* Ge(111) with one H bonded to every outermost Ge atom, etch step (*Ge)2GeI2 → the surface without it + GeI2(g) (GeI2 leaving; once the site has reacted with 1 HI), 1.25 nm² surface cell: rev-vdW-DF2//r2SCAN+rVV10 (remark: r2SCAN+rVV10 missed its lab check on barriers; the saddle may be that of another motion) barrier height 0.91 eV, highest overall barrier between any state and a later state, with the desorption step counted 1.46 eV
* fluorine-passivated wurtzite ZnO(101̄0) with 11.9 fluorine atoms per nm², ligand transfer F* + PCl3 → Cl* + PFCl2, which hands Cl to a top Zn atom (originally bonded to 4 F and 1 O), 1.34 nm² surface cell: ωB97M-V//r2SCAN+rVV10 (remark: r2SCAN+rVV10 missed its lab check on barriers; a higher saddle may lie on the way; the barrier may be largely the molecule's release from another site; the surface is metastable, as it has a lower form) forward activation barrier starting from the adsorbed reactant 0.65 eV, apparent activation barrier relative to the separated reactants 0.07 eV, reverse activation energy from the adsorbed products 0.73 eV
* (111)-oriented Si surface capped with Cl atoms, reaction SiH4(g) + Cl* → SiH3* + HCl(g) (exchange with a surface group; the two bonds swap partners) at a surface Si atom, 1.15 nm² supercell: r2SCAN+rVV10 (remark: not checked against measurements; a lower path may exist) E(TS) − E(adsorbed reactants) 4.10 eV, transition state energy E_TS referenced to the non-interacting reactants 3.95 eV, reverse activation energy relative to the adsorbed products 3.50 eV, overall barrier height including desorption, max(E_j − E_i) over all states i and later states j 4.10 eV
* In₀.₅Ga₀.₅As(110) (clean surface), etch step *GaBr + HBr(g) → *GaBr-Br + H (on 1 As), where Br is shared with Ga (HBr splitting its H-Br bond; once the site has reacted with 1 HBr), 1.46 nm² surface cell: HSE06-D3(BJ)//r2SCAN+rVV10 (remark: not checked against measurements; a barrierless path may exist; a higher saddle may lie on the way; the alloy is an ordered stand-in; the molecule first splits at other atoms; the saddle covers only a later part of the step) E_a from the start of the path 1.05 eV, transition state energy E_TS referenced to the free reactants -0.51 eV
* Si₂N₂O (amorphous), reaction Si-N + CH3OH → Si-OCH3 + H-N of one molecule with one Si-N bond, a single 1.75 Å bond taken as typical, Si under attack has 1 Si–O and 3 Si–N bonds, leaving N bridges 3 Si with angles of 87° and 134° to the attacked bond: r2SCAN on r2SCAN+rVV10 geometries (remark: barely checked against measurements; a learned potential made the glass; other bonds change too; probably about 0.2 eV too low, to judge by coupled cluster on molecules; includes the molecule's move from another atom, where it may react more easily; the attacked bond doesn't fully break) reaction barrier measured from the molecule's most stable state beside the bond 3.52 eV
* a-Si₃N₄ surface at coverages of 4.3 nm⁻² for NH₂ and 4.3 nm⁻² for NH, etch step (*N)2SiF2 + HF(g) + HF(g) → (*N)SiF3 + *NH + HF(g) (HF breaking the Si-N back bond, with a second HF as the proton's relay; once the site has reacted with 1 HF), site: Si, initial bonds: F 1.59 Å, F 1.60 Å, N 1.71 Å, N 1.73 Å, bond broken: 1.71 Å, cell area: 1.16 nm²: HSE06-D3(BJ)//r2SCAN+rVV10 (remark: r2SCAN+rVV10 missed its lab check on barriers; a higher saddle may lie on the way; a proton is already shared or passed in the adsorbed state; its edge-sharing tetrahedra may be unusually reactive; one patch of a glass that a learned potential made; one site of one small amorphous model; the surface is metastable, as it has a lower form) E(TS) − E(adsorbed reactants) 1.27 eV
* As₂Se₃ (amorphous), reaction Se-Se + H2 → Se-H + H-Se of one molecule with one Se-Se bond, at the bond with the lowest-energy activated complex found: rev-vdW-DF2 on r2SCAN+rVV10 geometries (remark: barely checked against measurements; a learned potential made the glass; probably about 0.2 eV too low, to judge by coupled cluster on molecules) reaction barrier measured from the molecule's most stable state beside the bond 1.14 eV
* hydroxylated monoclinic HfO₂(1̄11) (2.3 terminal OH nm⁻², 2.3 bridging OH nm⁻²), etch step HBr(g) → Br (on 1 Hf) + H (on 1 O), with the surface's H-O formed, and O-H parted (HBr splitting its H-Br bond, starting over Hf and O), 1.31 nm² surface cell: r2SCAN+rVV10 (remark: not checked against measurements; no saddle was found; the barrier from the intact adsorbed state is unknown) E_a from the initial state of the path 0.00 eV
* amorphous SiO2 with 4.1 OH per nm², etch step (*O)3SiF + Cl2(g) → (*O)2SiClF + *OCl (Cl2 breaking the Si-O back bond), at the Si that starts bonded to F at 1.59, O at 1.60, O at 1.63 and O at 1.63 Å, whose 1.63 Å bond breaks, 1.45 nm² cell: r2SCAN+rVV10 (remark: this method missed its lab check on barriers; a lower path may exist; a spin crossing wasn't calculated; its electronic state is in doubt; one patch of a glass that a learned potential made; one site of one small amorphous model; the reference surface relaxed to a lower form; the surface is metastable, as it has a lower form) E(TS) − E(adsorbed reactants) 3.05 eV, transition state energy E_TS referenced to the free reactants 2.60 eV, reverse barrier 2.23 eV, overall reaction barrier, taken as the greatest climb from any state to one after it 3.05 eV
* hydroxylated monoclinic ZrO2(-111), with 4.5 bridging OH per nm², reaction O-H* + Ta(NMe2)5 → O-Ta(NMe2)4* + HNMe2 (first ligand exchange), 1.33 nm² cell: HSE06-D3(BJ)//r2SCAN+rVV10 (remark: r2SCAN+rVV10 missed its lab check on barriers) E(TS) − E(adsorbed reactants) 0.23 eV, transition state energy E_TS referenced to the non-interacting reactants -1.55 eV, reverse activation energy relative to the adsorbed products 1.09 eV
* Si0.5Ge0.5(100)-(2×1), with one Cl on each dimer atom, etch step (*Ge)2GeCl2 → the surface without it + GeCl2(g) (GeCl2 leaving; once the site has reacted with 1 HCl), at the Ge that starts bonded to Cl at 2.17, Cl at 2.18, Ge at 2.45 and Ge at 2.46 Å, whose 2.45 Å bond breaks, whose 2.46 Å bond breaks, 1.22 nm² cell: HSE06-D3(BJ)//r2SCAN+rVV10 (remark: r2SCAN+rVV10 missed its lab check on barriers; includes the strain of a crowded layer; one random arrangement of the alloy) reaction barrier height 1.68 eV, reverse activation energy from an intermediate 0.77 eV, maximum energy increase from any state to any later state along the reaction path, counting desorption 2.13 eV
* rutile SnO₂(110), hydroxylated with 4.7 terminal OH/nm² and 4.7 bridging OH/nm², reaction O-H* + SnMe4 → O-SnMe3* + CH4 (first ligand exchange), 1.29 nm² surface cell: ωB97M-V//r2SCAN+rVV10 (remark: r2SCAN+rVV10 missed its lab check on barriers; sensitive to the slab's thickness) surface reaction barrier from the adsorbed reactant, E_act 1.38 eV, relative energy of the transition state (zero = separated reactants) 0.89 eV, reverse activation energy from the adsorbed products 2.24 eV, energetic span δE, max(E_j − E_i) with state j after state i, desorption included 1.38 eV
* clean GaN(0001) with N adatoms, strained by −3.0% in its plane, reaction 2 N (adatoms) → N2(g) (desorption of a group V dimer) at two adatoms in neighbouring hollows (bare N and bare N), not counting the cost of moving one adatom there from the 2×2 pattern, 0.99 nm² cell: r2SCAN+rVV10 (remark: not checked against measurements; a spin crossing wasn't calculated; its electronic state is in doubt; the forward barrier counts from a state in which a bond has already changed) activation energy referenced to an intermediate 2.95 eV
* β-phase ZrF₄(1̄11), ligand transfer F* + AlCl(CH3)2 → CH3* + AlFCl(CH3), which hands CH3 to a top Zr atom (originally bonded to 6 F), 1.80 nm² surface cell: HSE06-D3(BJ)//r2SCAN+rVV10 (remark: r2SCAN+rVV10 missed its lab check on barriers; a higher saddle may lie on the way; a lower path may exist; the barrier may be largely the molecule's release from another site) forward activation barrier starting from the adsorbed reactant 0.53 eV, apparent activation barrier relative to the separated reactants -0.73 eV, reverse activation energy from the adsorbed products 0.43 eV
* bare (110) face of AlAs, reaction SbH3(g) → SbH2* + H* (dissociative adsorption; SbH2 goes to the Al atom and H to the As atom) at two bonded surface atoms (bare Al and bare As), 1.36 nm² supercell: HSE06-D3(BJ)//r2SCAN+rVV10 (remark: r2SCAN+rVV10 missed its lab check on barriers) E(TS) − E(adsorbed reactants) 0.98 eV, transition state energy E_TS referenced to the non-interacting reactants -0.04 eV, reverse barrier 0.58 eV
* ZnF2(110), ligand transfer F* + SiCl3(CH3) → Cl* + SiFCl2(CH3), which hands Cl to a top Zn atom (originally bonded to 5 F), 1.65 nm² cell: RPBE//r2SCAN+rVV10 (remark: r2SCAN+rVV10 missed its lab check on barriers) forward activation barrier starting from the adsorbed reactant 0.78 eV, apparent activation barrier relative to the separated reactants 1.00 eV, reverse activation energy from the adsorbed products 0.81 eV
* MgF2(110), ligand transfer F* + HBr → Br* + HF, which hands Br to a top Mg atom (originally bonded to 5 F), 1.58 nm² cell: HSE06-D3(BJ)//r2SCAN+rVV10 (remark: r2SCAN+rVV10 missed its lab check on barriers; no saddle was found; the ligand ends on another atom) forward activation barrier starting from the adsorbed reactant 1.04 eV
* CoCl₂(101̄4), ligand transfer Cl* + CF3COOH → CF3COO* + HCl, which hands CF3COO to a top Co atom (originally bonded to 5 Cl), 1.49 nm² surface cell: r2SCAN+rVV10 (remark: this method missed its lab check on barriers; a lower path may exist) forward activation barrier starting from the adsorbed reactant 0.86 eV, apparent activation barrier relative to the separated reactants -0.02 eV, reverse activation energy from the adsorbed products 0.08 eV, highest overall barrier between any state and a later state, with the desorption step counted 1.13 eV
* 4H-SiC(0001):H, one H atom per outermost Si, reaction Si-H* + SiH3(NiPr2) → Si-SiH3* + HNiPr2 (ligand exchange on a hydrogen-ended surface), 0.98 nm² supercell: RPBE//r2SCAN+rVV10 (remark: not checked against measurements; a lower path may exist; on the hexagonally stacked one of this polytype's two terraces) E(TS) − E(adsorbed reactants) 2.40 eV, transition state energy E_TS referenced to the non-interacting reactants 2.65 eV, reverse activation energy relative to the adsorbed products 1.97 eV, overall barrier height including desorption, max(E_j − E_i) over all states i and later states j 2.65 eV
* Hf₂Si₂O₅N₂ (amorphous), reaction Si-O + NH3 → Si-NH2 + H-O of one molecule with one Si-O bond, single Si–O bond (1.59 Å) selected for a low-lying transition state, with the Si under attack coordinated by 3 O + 1 N and the leaving O coordinated by 1 Si + 1 Hf, angle to the bond 132°: PBE0-D3(BJ) on r2SCAN+rVV10 geometries (remark: barely checked against measurements; a learned potential made the glass; other bonds change too; probably about 0.2 eV too low, to judge by coupled cluster on molecules; the search is unsure in glasses with a metal; the highest of 3 saddles; includes the molecule's move from another atom, where it may react more easily) reaction barrier measured from the molecule's most stable state beside the bond 1.88 eV
* Ta₂O₅ (amorphous), reaction Ta-O + H2S → Ta-SH + H-O of one molecule with one Ta-O bond, for cleavage of one 1.84 Å bond selected for a low transition-state energy, where the attacked Ta has 6 O neighbors and the departing O has 2 Ta neighbors, with an Ta–O–Ta angle of 141°: rev-vdW-DF2 on r2SCAN+rVV10 geometries (remark: barely checked against measurements; a learned potential made the glass; other bonds change too; probably about 0.2 eV too low, to judge by coupled cluster on molecules; the search is unsure in glasses with a metal; includes the molecule's move from another atom, where it may react more easily; the attacked bond doesn't fully break; a higher saddle may lie on the way) reaction barrier measured from the molecule's most stable state beside the bond 0.76 eV
* bixbyite Y₂O₃(111) fluorinated to 9.3 F nm⁻², etch step *YF2 + HF(g) → *YF2-F + H (on 1 O) (HF splitting its H-F bond), initial-state d(Y–O) = 2.20, 2.22, 2.28, 2.33 Å, d(Y–F) = 2.29, 2.38 Å, 1.94 nm² surface cell: r2SCAN+rVV10 (remark: not checked against measurements; no saddle was found; the barrier from the intact adsorbed state is unknown; the surface has many forms, and lower ones may exist) E_a from the start of the path 0.00 eV
* hydroxylated bixbyite In₂O₃(111) with 3.4 bridging OH/nm², reaction O-InMe2* → O-In(CH2)* + CH4 (hydrogen transfer between ligands; following O-H* + InMe3 → O-InMe2* + CH4; the grafted In is bonded to one O and one OH of the surface), 1.78 nm² surface cell: HSE06-D3(BJ)//r2SCAN+rVV10 (remark: not checked against measurements; a spin crossing wasn't calculated; charge probably enters the slab's conduction band, so it's sensitive to the k-mesh and method; its electronic state is in doubt) forward activation energy 2.51 eV, reverse activation energy from an intermediate 0.81 eV
* clean GaAs(110), reaction AsH3(g) → AsH2* + H* (dissociative adsorption; AsH2 goes to the Ga atom and H to the Sb atom) at two bonded surface atoms (bare Ga and bare Sb), 1.35 nm² cell: rev-vdW-DF2//r2SCAN+rVV10 (remark: r2SCAN+rVV10 missed its lab check on barriers) surface reaction barrier from the adsorbed reactant, E_act 1.01 eV, relative energy of the transition state (zero = separated reactants) 0.51 eV, reverse barrier 0.52 eV